DFT results

O2Zr [P4_2/nmc], substitutional Ni on the Zr site; DD-RSH-CAM; distance from the Ni atom to its nearest neighbour, O (charge +6) 1.84 Å; displacement of the Ni atom from the lattice site (charge +6) 0.59 Å; distance from the Ni atom to its nearest neighbour, O (charge +5) 1.88 Å; displacement of the Ni atom from the lattice site (charge +5) 0.56 Å; distance from the Ni atom to its nearest neighbour, O (charge +3) 1.88 Å; displacement of the Ni atom from the lattice site (charge +3) 0.42 Å
HfO2 [P4_2/nmc], Ni at an interstitial site; DD-RSH-CAM; distance from the Ni atom to its nearest neighbour, O (charge +4) 1.78 Å; distance from the Ni atom to its nearest neighbour, O (charge +2) 1.99 Å; distance from the Ni atom to its nearest neighbour, O (charge +1) 2.02 Å; distance from the Ni atom to its nearest neighbour, O (charge -2) 1.98 Å